DFT results

According to derived from HSE06, and from the Bethe-Salpeter equation (on r²SCAN's bands, from G0W0's gap), with any spin-orbit correction, Mo1 O3 [R3c, No. 161] (gap: G0W0) has an E_opt (lowest bright exciton, with any SOC correction) of 3.53 eV.
According to derived from HSE06, and from the Bethe-Salpeter equation (on r²SCAN's bands, from G0W0's gap), with any spin-orbit correction, tetragonal Y2Ge2O7 has an E_opt (lowest bright exciton, with any SOC correction) of 6.18 eV.